[r²SCAN] Ag5Ga6Mg [C2/m, No. 12]: width of hyperbolic range = 0.00 eV, mean interband ε2 from 800 to 2500 nm = 49
[r²SCAN] Al2MgPd2Zn [P-3m1, No. 164]: width of hyperbolic range = 0.00 eV, mean interband ε2 from 800 to 2500 nm = 26